r2SCAN predicts that Cu diffusion along the coincidence interface of Rh(111) with O-terminated α-quartz SiO2(0001) (matched at 13:4 surface cells, rotated by 13.9°, SiO2 strained by -1.5% and -1.5%) (remark: this method missed its lab check; an idealized interface) has an E_m of the substitutional Cu–Rh vacancy pair along [-101] of 1.95 eV, an E_m of the substitutional Cu–Rh vacancy pair along [1-21] of 1.95 eV, an E_m^[-101] (Cu interstitial/interstitialcy) of 1.24 eV and an E_m^[1-21] (Cu interstitial/interstitialcy) of 1.24 eV.
r2SCAN gives Cu diffusion along the coincidence interface between Rh (111) and the (0001) face of β-Si3N4 (25:3 coincidence cell, rotation angle 30°, Si3N4 strained by 2% and 2%) (remark: this method missed its lab check; an idealized interface) an E_m of the substitutional Cu–Rh vacancy pair along [-101] of 1.92 eV, an E_m of the substitutional Cu–Rh vacancy pair along [1-21] of 1.92 eV, an E_m^[-101] (Cu interstitial/interstitialcy) of 2.23 eV and an E_m^[1-21] (Cu interstitial/interstitialcy) of 2.23 eV.